Task: estimate the r²SCAN+rVV10 shifted to the HSE06 gap result for YInTeS (space group No. 160).
Answer: refractive index in the long-wavelength limit 3.00, ion-clamped dielectric constant 8.98, index of refraction at 589 nm 3.52, zero-frequency electronic birefringence Δn(0) 0.237, optical birefringence at 589 nm 0.485 and direct absorption onset at α = 1 μm⁻¹ 2.54 eV

Q: What does r²SCAN give for BiCd3GaO6 (space group R3m)?
A: The valence-band separation E_v1 − E_v2 is 0.85 eV.

Task: estimate the HSE result for Ac2Mn2S5 (space group C2/m).
Answer: calculated direct band gap 2.25 eV and calculated E_g (with SOC) 2.02 eV

Q: What does r²SCAN give for MgPdPt2 intermetallic (space group No. 123)?
A: The average volume of magnesium atoms by Bader partitioning is 5.0 Å^3, the average volume of palladium atoms by Bader partitioning is 16.5 Å^3 and the average volume of platinum atoms by Bader partitioning is 19.6 Å^3.

Q: What does r²SCAN give for CsCl-type ScAg?
A: The average volume of scandium atoms by Bader partitioning is 12.1 Å^3 and the average volume of silver atoms by Bader partitioning is 27.7 Å^3.

Task: estimate the r²SCAN+rVV10 result for Rb4SnSiS6 (space group No. 8).
Answer: b-axis hole mass m_h,b 7.0 m0, m_h at 16° to the (100) plane normal 12 m0 and hole mass 16° off the c-axis 14 m0

Task: estimate the r²SCAN+U shifted to the HSE06 gap result for MnH2CPO6 (space group C2/m).
Answer: refractive index in the long-wavelength limit 1.62, ion-clamped dielectric constant 2.61, index of refraction at 589 nm 1.63, zero-frequency electronic birefringence Δn(0) 0.119, optical birefringence at 589 nm 0.129 and Abbe coefficient 59

Task: estimate the r²SCAN+U result for cobalt platinum chromium oxide (CoPtCrO6) (space group No. 15).
Answer: formation energy per atom -1.15 eV atom⁻¹

Task: estimate the r²SCAN result for sodium palladium arsenide (NaPd5As2) (space group No. 71).
Answer: imaginary part of the interband dielectric function at 0.5 eV 68, imaginary part of the interband dielectric function at 0.75 eV 30, imaginary part of the interband dielectric function at 1 eV 28, imaginary part of the interband dielectric function at 1.25 eV 22, imaginary part of the interband dielectric function at 1.5 eV 20 and imaginary part of the interband dielectric function at 2 eV 14

Q: What does r²SCAN give for SrAu2Zn4 intermetallic (space group No. 136)?
A: The width of the hyperbolic region is 0.00 eV and the average interband ε₂ between 800 and 2500 nm is 41.

Task: estimate the r²SCAN+U result for Na4Ni3Sb2O10 (space group No. 12).
Answer: average net Bader charge per Na atom 0.88 e, average net Bader charge per Ni atom 1.28 e, average net Bader charge per Sb atom 2.96 e and average net Bader charge per O atom -1.33 e

Task: estimate the r²SCAN+rVV10 result for tellurium disulfide (TeS2) (space group No. 60).
Answer: d_NN(Te–S) 2.38 Å